Computed values

crystal & space group & theory & shear elastic modulus [GPa] & Young's modulus (Y) [GPa] \\
\hline
SrNb3Cl3F6 & C2/m & r2SCAN meta-GGA & 13 & 34 \\
Cu2MgGeSe4 & I-4 & r2SCAN+rVV10 & 25 & 66 \\
PtW2N3 & P-6m2 & r2SCAN meta-GGA & 162 & 420 \\
Li3In17N18 & Pm & r2SCAN meta-GGA & 56 & 146 \\
AlPS & Pnma & r2SCAN meta-GGA & 27 & 63 \\
CaMn3GaAl7Te16 & P1 & r2SCAN meta-GGA & 14 & 36 \\
BaScGe & P4/nmm & r2SCAN meta-GGA & 18 & 47 \\
NiIrIn3 & P21/m & DFT (PBEsol) & 52 & 138 \\
CsCuAl3Si & P4/nmm & r2SCAN+rVV10 & 30 & 71 \\
KSr2ThCu3Zn & P3m1 & r2SCAN+rVV10 & 6 & 18 \\
MnFe2Si3 & Cmmm & r2SCAN meta-GGA & 133 & 340 \\
Nb3B2 & P4/mbm & r2SCAN meta-GGA & 176 & 426 \\
Zr4C3Bi & P63/mmc & r2SCAN meta-GGA & 96 & 241 \\
Tl2Si2O7 & C2/m & r2SCAN+rVV10 & 45 & 122 \\
Rb2Rh4SiAs3 & Amm2 & r2SCAN meta-GGA & 33 & 81 \\
V3O5 & P-1 & r2SCAN+U & 92 & 241 \\
InSn2Sb & R3m & r2SCAN+rVV10 & 24 & 61 \\
Na2Sc3Cu4Sn4 & R-3m & r2SCAN+rVV10 & 38 & 92 \\
MoBTe3 & P-3m1 & r2SCAN+D4 & 28 & 66 \\
BaHgO2 & P63/mcm & r2SCAN+rVV10 & 19 & 51 \\
orthorhombic Y2Mo3O12 & Pbcn & r2SCAN meta-GGA & 16 & 42 \\
ZrZnGa2 & P4/mmm & r2SCAN meta-GGA & 74 & 182 \\
HfPd2Zn & Fm-3m & r2SCAN meta-GGA & 34 & 95 \\
Al2TiSe4 & P-3m1 & r2SCAN+rVV10 & 19 & 48 \\
CrGeO5 & P4/n & r2SCAN+rVV10 & 37 & 90 \\
Zr5AgIn2 & Cmmm & r2SCAN meta-GGA & 40 & 107 \\
Lu2MgSiO6 & P21/c & r2SCAN meta-GGA & 118 & 295 \\
NaSr4SnSe2S2 & P2/c & r2SCAN meta-GGA & 26 & 64 \\
Fe3Ir13 & Amm2 & r2SCAN meta-GGA & 183 & 461 \\
Tm4RuPt11 & P4/m & r2SCAN meta-GGA & 87 & 227 \\
Ni2AlGe & P21 & r2SCAN meta-GGA & 63 & 168 \\
Cu(BF4)F2 & C2/m & r2SCAN+rVV10 & 18 & 46 \\